1. Mg-Pd-Sn compound Mg6PdSn2 (P-62m, #189): DFT (r2SCAN) dNN(Mg–Pd) 2.67 Å, dNN(Mg–Sn) 3.02 Å
2. scandium cobalt germanide (Sc2CoGe2) (C2/m, #12): DFT (r2SCAN) dNN(Co–Ge) 2.31 Å, dNN(Sc–Ge) 2.73 Å
3. ScRuH3 (Cmc21): DFT (r2SCAN) dNN(Ru–H) 1.67 Å, dNN(Sc–H) 2.11 Å
4. Cu3YBa2O6F (Pmmm, #47): DFT (r2SCAN) dNN(Cu–O) 1.85 Å, dNN(Cu–F) 1.97 Å, dNN(Y–O) 2.39 Å, dNN(Ba–O) 2.78 Å
5. yttrium manganese arsenide (Y6MnAs2) (P-62m, #189): r²SCAN+rVV10 dNN(Y–Mn) 2.90 Å, dNN(Y–As) 3.00 Å
6. Mn-Rh-Zn compound MnRh2Zn (Fm-3m, #225): DFT (r2SCAN) dNN(Mn–Rh) 2.60 Å, dNN(Rh–Zn) 2.60 Å
7. Y2MgRh2 (Immm): DFT (r2SCAN) dNN(Mg–Rh) 2.65 Å, dNN(Y–Rh) 2.95 Å
8. bismuth indium tantalum oxide (BiIn2TaO8) (Cmmm, #65): DFT (r2SCAN) dNN(Ta–O) 1.96 Å, dNN(Bi–O) 2.04 Å, dNN(In–O) 2.13 Å